Q: What does mBEEF give for Cs3Br2Cl [Cmcm, no. 63]?
A: The energy relative to the composition-weighted average of CsCl and CsBr in their P63/mmc forms is 3.363 meV per atom.